First-principles data

Q: What does GW (G0W0 from r²SCAN) give for LaYO3 (Imma)?
A: The computed band gap Eg is 5.65 eV.

Q: What does HSE06 hybrid DFT give for Nb at the Zr position (NbZr) in CuInZrSe3 (Cmcm)?
A: The charge-state transition level (-1/0) referenced to the VBM is 0.45 eV and the charge-state transition level (-1/0) under the CBM is 0.34 eV.

Task: estimate the r2SCAN meta-GGA result for ZnIrAsO6 (P-31c).
Answer: modulus of the iridium nuclear quadrupole coupling e²Qq/h 112 MHz and highest ν_NQR(Ir) 56.1 MHz

Task: estimate the r²SCAN with HSE06 band edges result for Ta at the Nb position (TaNb) in Wadsley–Roth Nb9O21(PO4) (I-4) (2a (0, 0, 0), allowed μi giving the lowest defect ΔHf) (remark: By its imaginary polar vibration the perfect crystal would distort at 0 K, and these numbers are for the undistorted form).
Answer: defect formation energy at the valence band maximum (q = 0) -0.10 eV

Task: estimate the r²SCAN shifted to the HSE06 gap result for ordered YSe1.75S0.25 (P1).
Answer: coefficient of direct absorption for 589 nm light 49 per μm

Q: What does r2SCAN meta-GGA give for HfMoMn (Imma)?
A: The Weiss temperature is -19 K.

Task: estimate the r2SCAN meta-GGA result for PtAu4Zn5 (P4/mmm).
Answer: Vzz at the Pt nucleus 6.47 ×10²¹ V/m² and quadrupole asymmetry parameter for platinum 0.00

Task: estimate the r²SCAN+rVV10 with HSE06 band edges result for the Al self-interstitial (Al_i) in ordered In0.5Al0.5Sb (R3m) (in the growth regime where the defect forms most readily) (remark: further charges may be stable).
Answer: defect formation energy at the valence band maximum (q = +1) 1.35 eV and defect formation energy at the valence band maximum (q = 0) 2.51 eV

Q: What does r²SCAN with HSE06 band edges give for Nb at the Zn position (NbZn) in ZnInGaO4 (R3m) (remark: further charges may be stable)?
A: The charge-state transition level (+2/+3) under the CBM is 0.43 eV.

Q: What does r²SCAN+rVV10 give for RbTlHg2Se4 (I222)?
A: The quadrupole asymmetry parameter for thallium is 0.08.

Q: What does r²SCAN+U give for Na10EuSn12 (I-43m)?
A: The Weiss temperature is -2.1 K.

Task: estimate the r2SCAN meta-GGA result for CaBi2TiO6 (R3).
Answer: rms thermal displacement of O atoms parallel to c at 298 K 0.104 Å and rms displacement of O perpendicular to c at 298 K 0.106 Å

Q: What does r2SCAN meta-GGA give for YPS (P4/nmm)?
A: The visible light transmittance of a 10 nm film is 53 %.

Q: What does r2SCAN meta-GGA give for Ti2AuSn (I4/mmm)?
A: The modulus of the gold nuclear quadrupole coupling e²Qq/h is 350 MHz and the highest ν_NQR(Au) is 175 MHz.

Task: estimate the r2SCAN meta-GGA result for Al5O3N3 (Pmm2) (remark: signs depend on the cell's orientation).
Answer: electro-optic tensor element r13 0.81 pm/V, electro-optic tensor element r23 -0.66 pm/V, electro-optic tensor element r51 0.59 pm/V, electro-optic tensor element r42 -0.58 pm/V and electro-optic tensor element r33 -0.39 pm/V

Task: estimate the r²SCAN with HSE06's shift result for amorphous Te73As17Ge10 (remark: a learned potential made the glass; this method failed a lab check: Tauc gap, between like materials).
Answer: computed optical band gap (Tauc) 0.614 eV

Q: What does r²SCAN with hybrid band edges give for the a-Ti0.9B0.1O1.95/4H-SiC interface (remark: a learned potential made the glass; this method failed a lab check: barrier for electrons)?
A: The electron barrier height is -0.089 eV.

Task: estimate the r2SCAN meta-GGA result for Lu3Ir2Ge3 (Cmcm).
Answer: Vzz at the Ir nucleus 26.4 ×10²¹ V/m², quadrupole asymmetry parameter for iridium 0.05, modulus of the iridium nuclear quadrupole coupling e²Qq/h 521 MHz and highest ν_NQR(Ir) 260 MHz

Q: What does r2SCAN meta-GGA give for VCoSi (P2_1/m)?
A: The energy above the hull (EAH) is 30 meV per atom.

Task: estimate the r2SCAN meta-GGA result for Na3HgF6 (R3).
Answer: Vzz at the Hg nucleus 1.08 ×10²¹ V/m², quadrupole asymmetry parameter for mercury 0.00, modulus of the mercury nuclear quadrupole coupling e²Qq/h 10.1 MHz and highest ν_NQR(Hg) 5.06 MHz

Q: What does r²SCAN+U+rVV10 shifted to the HSE06 gap give for ZrTiI6 (C2/m)?
A: The coefficient of direct absorption for 589 nm light is 7.2 per μm.

Task: estimate the r²SCAN+rVV10 with HSE06 band edges result for a NaHoS2(10-14)/Si(100) heterostructure (remark: 4f levels left out).
Answer: VBM of NaHoS2 relative to Si -1.47 eV and CBM of NaHoS2 relative to Si 0.53 eV

Task: estimate the r²SCAN with HSE06 band edges result for a missing O atom (VO) in Sn2O(SO4) (P-42_1c) (at (0.16, 0.72, 0.01) on a 8e lattice site) (remark: further charges may be stable).
Answer: ZPL (e⁻ capture at q = +2) 3.13 eV

Q: What does r2SCAN meta-GGA give for Ca3CuRhO6 (C2/c)?
A: The Curie transition temperature is 48 K, the mean-field critical temperature is 85 K, the Weiss temperature is -39 K and the width of the magnon spectrum is 71 meV.

Q: What does r2SCAN meta-GGA give for IrPd7Pt4 (P-3m1)?
A: The Vzz at the Ir nucleus is 5.50 ×10²¹ V/m², the quadrupole asymmetry parameter for iridium is 0.00, the modulus of the iridium nuclear quadrupole coupling e²Qq/h is 109 MHz and the highest ν_NQR(Ir) is 54.3 MHz.

Task: estimate the r²SCAN + spin-orbit coupling result for Zr6MnSi2 (P-62m).
Answer: orbital magnetic moment of manganese with spins along c -0.005 μ_B and orbital magnetic moment of manganese with spins along the a axis -0.007 μ_B

Task: estimate the r²SCAN+rVV10 with HSE06 band edges result for a BiOBr(001)/ZnSe(100) heterostructure (remark: this method missed its lab check).
Answer: CBM of BiOBr relative to ZnSe -2.08 eV

Q: What does HSE06 hybrid DFT give for CsRbBiF6 (P-31c)?
A: The computed smallest direct band-gap energy Eg,dir is 1.58 eV and the computed E_gap with SO coupling is 1.57 eV.

Q: What does r²SCAN+rVV10 give for BaSrAu (I4mm)?
A: The plasma frequency ωp is 3.28 eV, the vF,rms is 4.76 ×10⁵ m/s, the product of resistivity and mean free path is 23.1 ×10⁻¹⁶ Ω m², the smallest principal plasma frequency is 2.97 eV, the maximum plasma energy ħω_p is 3.42 eV and the resistivity scaling figure of merit ρλ for the best axis is 19.9 ×10⁻¹⁶ Ω m².

Task: estimate the r²SCAN + spin-orbit coupling result for YCoGa (P-62m).
Answer: magnetocrystalline anisotropy constant 0.25 MJ/m³ and magnetic anisotropy energy (MAE) 0.085 meV per magnetic atom

Task: estimate the r2SCAN meta-GGA result for La2Zr3Si4 (P2_1/c).
Answer: stiffness coefficient c25 1.9 GPa and stiffness coefficient c35 -2.2 GPa

Q: What does r2SCAN meta-GGA give for Ni2Cu8Au (C2/m)?
A: The modulus of the gold nuclear quadrupole coupling e²Qq/h is 36.6 MHz and the highest ν_NQR(Au) is 20.6 MHz.